Computed values

r2SCAN+rVV10 gives the band of the O-H stretch of weakly hydrogen-bonded OH bonded to Al (the lower in wavenumber of 2 such; 5 modes per cell) on AlN(0001), with OH on three in four of the top Al atoms and H2O on the rest (1.0 nm² cell) (remark: the slab has an unscreened polarization field) a mean length of the stretching bonds of 0.967 Å and a hydrogen-bond length from H to O of 2.33 Å.

r2SCAN+rVV10 gives the band of the antisymmetric C-H stretch of CH3 bonded to N (the higher in wavenumber of 2 such; 3 modes per cell) at the reacting site after the step Si-H* + HfCp(NMe2)3 → Si-Hf(C5H5)(NMe2)2* + HNMe2 on Si(100)-(2×1), with one H on each dimer atom (1.2 nm² cell) (remark: the product may have lower forms) a mean length of the stretching bonds of 1.094 Å and a Cartesian force constant between the bond's two atoms (along the bond) of 29.5 eV/Å².

rev-vdW-DF2 gives the band of the C-C stretch of CH3 bonded to C (mixed with the rock of CH3 bonded to C; skeletal bend at S bonded to C and three Mo; one mode per cell) at the reacting site after the step EtSH → SEt* + H* (EtSH dissociates at a bond to H) on bare Mo(110) (1.1 nm² cell) (remark: the product may have lower forms) a mean length of the stretching bonds of 1.515 Å.

r2SCAN+rVV10 predicts that the band of the Si-N stretch of NH2 bonded to Si (mixed with the motion of the slab's own bonds; rock of NH2 bonded to Si; one mode per cell) at the reacting site after the step N-MoF5* + N2H4 → N-MoF4(NHNH2)* + HF (earlier: MoF6 binds at N-H and loses F as HF; one surface proton had also moved) on β-Si3N4(0001) with 6.0 NH2 and 6.0 NH per nm² (1.5 nm² cell) (remark: the product may have lower forms) has a mean length of the stretching bonds of 1.704 Å, a Cartesian force constant between the bond's two atoms (along the bond) of 23.1 eV/Å² and a share of the named motion in the band of 48 %.

r2SCAN+rVV10 gives the band of the antisymmetric Si-O stretch of O bonded to two Si (one mode per cell) at the reacting site after the step O-SiHCl2* + H2O → O-SiHCl(OH)* + HCl (earlier: SiHCl3 binds at O-H and loses Cl as HCl) on amorphous SiO2 with 4.1 OH per nm² (1.5 nm² cell) (remark: one small patch, and a learned potential made the glass; the product may have lower forms) a mean length of the stretching bonds of 1.619 Å, a Cartesian force constant between the bond's two atoms (along the bond) of 26.5 eV/Å² and a share of the named motion in the band of 76 %.

PBEsol gives the band of the O-H stretch of OH bonded to Al (one mode per cell) at the reacting site before the step O-H* + SiMe3(NMe2) → O-SiMe3* + HNMe2 on Al2O3 (amorphous, surface OH: 7.2 nm⁻²) (1.1 nm² per periodic cell) (remark: one small patch, and a learned potential made the glass) a mean length of the stretching bonds of 0.966 Å.

PBEsol gives the band of the antisymmetric Hf-O stretch of O bonded to four Hf (mixed with the skeletal bend at Hf bonded to two Cl and three O; skeletal bend at Hf bonded to six O; one mode per cell) at the reacting site before the step (O)2HfCl2* + H2O → (O)2HfCl(OH)* + HCl (earlier: HfCl4 binds at O-H and loses Cl as HCl, then the grafted group loses Cl as HCl to another O-H) on hydroxylated m-HfO2(-111) with 2.3 terminal and 2.3 bridging OH groups per nm² (1.3 nm² per periodic cell) a mean length of the stretching bonds of 2.088 Å.

PBEsol gives the band of the O-H stretch of OH bonded to Ge (4 modes per cell) at the reacting site before the step O-H* + HfCl4 → O-HfCl3* + HCl on Ge(100)-(2×1), with one OH and one H on each dimer, and every OH on the same side of the row (1.3 nm² cell) a mean length of the stretching bonds of 0.976 Å.

rev-vdW-DF2 gives the band of the antisymmetric N-H stretch of NH2 bonded to N and Ru (one mode per cell) at the reacting site after the step N2H4 → NHNH2* + H* (N2H4 dissociates at a bond to H) on clean Ru(0001) (1.0 nm² per periodic cell) (remark: the product may have lower forms) a mean length of the stretching bonds of 1.031 Å.

PBEsol gives the band of the Si-H stretch of SiH bonded to three Ge (mixed with the Si-H stretch of SiH bonded to two Ge and Si; one mode per cell) at the reacting site before the step Si-H* + Hf(NMe2)4 → Si-Hf(NMe2)3* + HNMe2 on Si0.5Ge0.5(100)-(2×1) with the single dangling bond of every dimer atom passivated by H (1.2 nm² per periodic cell) (remark: one random arrangement of the alloy) a mean length of the stretching bonds of 1.506 Å.